crystal & space group & system & theory & volume [Å^3/atom] \\
\hline
rhombohedral In4GaP3Sb2 & R3m & +1.5% biaxial strain in the (0001) plane & PET-MAD-S 1.6 (machine-learned potential) & 28.7 \\
monoclinic GeSi2O6 & C2 & +1.5% uniaxial strain along [001] & DFT (PBE) & 13.8 \\
tetragonal MgZnO2 & P4/mmm & - & SevenNet-l3i5+D3(BJ) (machine-learned potential) & 9.7 \\
rhombohedral CoNi3Si8 & R-3m & +2% uniaxial strain along [100] & CHGNet 0.3.0 (machine-learned potential) & 13.1 \\